First-principles data

compound & system & theory & remark & result \\
\hline
amorphous Y2Si2O7 & reaction Y-O + NH3 → Y-NH2 + H-O of one molecule with one Y-O bond, at one 2.39 Å bond picked for a low transition state, with the attacked Y bonded to 8 O, and the leaving O to 1 Si and 2 Y at angles of 92° and 112° to the bond, before the molecule comes & r2SCAN+rVV10 & a learned potential made the glass & Bader charge of the attacked Y 2.27 e; Bader charge of the leaving O -1.57 e \\
amorphous Y2O3 & reaction Y-O + H2 → Y-H + H-O of one molecule with one Y-O bond, at one 2.29 Å bond picked for a low transition state, with the attacked Y bonded to 6 O, and the leaving O to 3 Y at angles of 104° and 151° to the bond, at the transition state & r2SCAN+rVV10 & a learned potential made the glass; the attacked bond doesn't fully break & Bader charge of the attacked Y 2.21 e; Bader charge of the leaving O -1.38 e; Bader charge of the molecule's attacking H -0.38 e; Bader charge of the transferred H 0.27 e \\